DFT results

compound; case; functional; remark; s-like net spin within the atom's PAW radius [electrons]; p-orbital spin population in the atom's PAW sphere [electrons]; nd↑ − nd↓ in the atom's PAW sphere [electrons]
amorphous In-Ga-Zn oxide (In:Ga:Zn = 1:4:1); "Ga atom (neighbours O at 1.83, 1.88, 1.89 and 1.96 Å; nearest metal Ga at 2.94 Å; 1.82 Å from the defect) at an O vacancy (charge +1; the missing O was bonded to 1 In and 2 Ga; nearest metals Ga at 1.8 Å, Ga at 1.9 Å, In at 2.2 Å, Ga at 3.0 Å and Ga at 3.2 Å)"; HSE06 on r2SCAN geometries; "a learned potential made the glass; this form is never the stable one in HSE06"; 0.017; 0.022; 0.011